Calculated properties

surface reaction CF₃C(O)O_ads → CF₂C(O)O_ads + F_ads on single-crystal Ru(0001) by RPBE//rev-vdW-DF2 => activation energy from the adsorbed reactant 1.35 eV
reaction COOH* → CO* + OH* on Si-terminated MnP-type RhSi(011) (axes b < a < c) by optB88-vdW//rev-vdW-DF2 (remark: the same calculation in rev-vdW-DF2 missed its lab check; the saddle is mainly another motion than the bond's breaking) => activation energy from the adsorbed reactant 0.83 eV
surface reaction BHCl_ads → BH_ads + Cl_ads on single-crystal Cu(111) by RPBE//rev-vdW-DF2 => activation energy from the adsorbed reactant 0.64 eV
reaction Mo(CH2CHCH2)Cp(CO)2* → MoCp(CO)2* + CH2CHCH2* on Mo(110) precovered with 1.7 CH2CHCH2 per nm², 1.75 nm² cell by RPBE//rev-vdW-DF2 (remark: an adsorbed state may be short-lived) => activation energy from the adsorbed reactant 0.06 eV